transition-state theory on r2SCAN+rVV10 run on bare Pt(111) surface, reaction Hf(NMe2)4 → Hf(NMe2)3* + NMe2* (Hf(NMe2)4 = tetrakis(dimethylamido)hafnium) at a full inhibitor layer of butanethiol (bound by BuSH → C4H9S* + ½ H2; 5.4 per nm²), less one molecule per cell,, 1.67 nm² surface unit cell, gas-phase pressure of 10 Pa (remark: not checked against measurements; a surface atom is drawn up, over an unknown barrier; an unconfirmed saddle; the inhibitors move aside, over an unknown barrier; the product can fall back, so it assumes a further step that takes 1 s; with estimated vibrations) finished: log10 of the site-normalised net rate (s⁻¹) at 150 °C, parallel reactions not considered = -34.1, log10 of the site-normalised net rate (s⁻¹) at 250 °C, parallel reactions not considered = -31.1, log10 of the site-normalised net rate (s⁻¹) at 350 °C, parallel reactions not considered = -29.0